Calculated properties

We ran SevenNet-0 (machine-learned potential) on Hf6TaNbC8 [C2/m] and found that its lowest zone-center optical phonon frequency (negative if imaginary) is 81.60 cm⁻¹.

When MgZnSe2 [No. 186] (biaxially strained by +3.6% in the (0001) plane) is calculated with GGA-PBE, the lowest zone-center optical phonon frequency (negative if imaginary) is 42.14 cm⁻¹.

We ran PET-OMat-S (machine-learned potential) on BaSrMg4 [P63mc] and found that its lowest zone-center optical phonon frequency (negative if imaginary) is 38.07 cm⁻¹.

We ran PET-OMat-S (machine-learned potential) on a two-dimensional crystal of InGaS2 and found that its lowest zone-center optical phonon frequency (negative if imaginary) is 45.20 cm⁻¹.

When Tl3Br2I [No. 187] (uniaxially strained by +1% along [0001]) is calculated with GGA-PBEsol, the lowest zone-center optical phonon frequency (negative if imaginary) is 29.48 cm⁻¹, the one-third of the trace of the high-frequency dielectric tensor is 5.638 and the directionally averaged long-wavelength refractive index is 2.374.

We ran vdW-DF-cx on HfSiTe [P4/nmm] and found that its lowest zone-center optical phonon frequency (negative if imaginary) is 70.25 cm⁻¹.

We ran DFT-LDA on a sheet of MoS2 and found that its lowest zone-center optical phonon frequency (negative if imaginary) is 289.4 cm⁻¹.

When NiCdIn8 [No. 21] is calculated with SevenNet-l3i5 (machine-learned potential), the lowest zone-center optical phonon frequency (negative if imaginary) is 24.23 cm⁻¹.

When HfNbN2 [No. 156] is calculated with MACE-MPA-0 (machine-learned potential) (remark: doubtful: it relaxed to a cell whose proportions differ from the given one's by over 8%), the lowest zone-center optical phonon frequency (negative if imaginary) is 71.54 cm⁻¹.

We ran DFT-LDA on NiAs-type NiBi (uniaxially strained by +2% along [0001]) and found that its lowest zone-center optical phonon frequency (negative if imaginary) is 97.61 cm⁻¹.

We ran DFT-LDA on wurtzite CuCl [No. 186] (biaxially strained by +1.5% in the (0001) plane) and found that its lowest zone-center optical phonon frequency (negative if imaginary) is 28.58 cm⁻¹.

When NiGaAs [No. 216] is calculated with DFT-LDA, the lowest zone-center optical phonon frequency (negative if imaginary) is 177.3 cm⁻¹.

When Co2NiCu [No. 44] is calculated with EAM (force field), the lowest zone-center optical phonon frequency (negative if imaginary) is 127.2 cm⁻¹.

We ran GGA-PBE on LiRu6P4 [No. 187] and found that its lowest zone-center optical phonon frequency (negative if imaginary) is 99.77 cm⁻¹.

When CuO [P42/mmc] is calculated with GGA-PBEsol, the lowest zone-center optical phonon frequency (negative if imaginary) is 176.1 cm⁻¹.

We ran GGA-PBEsol on BaCuSeF [No. 129] and found that its lowest zone-center optical phonon frequency (negative if imaginary) is 24.51 cm⁻¹, its one-third of the trace of the high-frequency dielectric tensor is 6.271 and its directionally averaged long-wavelength refractive index is 2.504.

When SnHfO4 [No. 65] is calculated with GGA-PBE, the lowest zone-center optical phonon frequency (negative if imaginary) is 117.2 cm⁻¹.

When InScN2 [No. 156] is calculated with DFT-LDA, the lowest zone-center optical phonon frequency (negative if imaginary) is 84.32 cm⁻¹.

We ran DFT-LDA on Ba2PbSnO6 [No. 225] and found that its lowest zone-center optical phonon frequency (negative if imaginary) is -113.2 cm⁻¹.

When AgBiAsI [R3m] is calculated with DFT-LDA, the lowest zone-center optical phonon frequency (negative if imaginary) is 52.62 cm⁻¹.

We ran PET-OMat-S (machine-learned potential) on TiAl [No. 187] (biaxially strained by +1.6% in the (11-20) plane) and found that its lowest zone-center optical phonon frequency (negative if imaginary) is 152.5 cm⁻¹.

When SrCd2As2 [No. 164] (uniaxially strained by +3% along [1-100]) is calculated with PET-MAD-S 1.6 (machine-learned potential), the lowest zone-center optical phonon frequency (negative if imaginary) is 59.55 cm⁻¹.

We ran r²SCAN on HfW [Cmmm] and found that its lowest zone-center optical phonon frequency (negative if imaginary) is 89.12 cm⁻¹.

When a two-dimensional crystal of As is calculated with rev-vdW-DF2, the lowest zone-center optical phonon frequency (negative if imaginary) is 236.0 cm⁻¹.

When LiBi [No. 123] is calculated with r²SCAN (remark: doubtful), the lowest zone-center optical phonon frequency (negative if imaginary) is 161.7 cm⁻¹.

When MnIrPt4Al2 [R-3m] is calculated with PET-OMat-S (machine-learned potential), the lowest zone-center optical phonon frequency (negative if imaginary) is 46.70 cm⁻¹.

When a two-dimensional crystal of WMoSe4 (uniaxial Δa/a_0 = +0.8%, with a the shortest lattice vector) is calculated with GGA-PBEsol, the lowest zone-center optical phonon frequency (negative if imaginary) is 102.7 cm⁻¹.

We ran GFN1-xTB (tight binding) on Si3C5 [No. 215] (biaxially strained by -2.25% in the (001) plane) and found that its lowest zone-center optical phonon frequency (negative if imaginary) is 349.8 cm⁻¹.

When In2S3 [No. 166] (biaxially strained by -0.75% in the (0001) plane) is calculated with PBE+D3(BJ), the lowest zone-center optical phonon frequency (negative if imaginary) is -75.61 cm⁻¹.

When In4As3P [No. 215] (under biaxial strain of +2.4% in the (001) plane, other dimensions fixed) is calculated with PET-OMat-S (machine-learned potential), the lowest zone-center optical phonon frequency (negative if imaginary) is 57.14 cm⁻¹.

We ran r²SCAN on calcite-type InBO3 and found that its lowest zone-center optical phonon frequency (negative if imaginary) is 154.8 cm⁻¹.

When SrZrZn4Si4 [No. 99] is calculated with SevenNet-l3i5 (machine-learned potential) (remark: doubtful: it relaxed to a cell whose proportions differ from the given one's by over 8%), the lowest zone-center optical phonon frequency (negative if imaginary) is -69.42 cm⁻¹.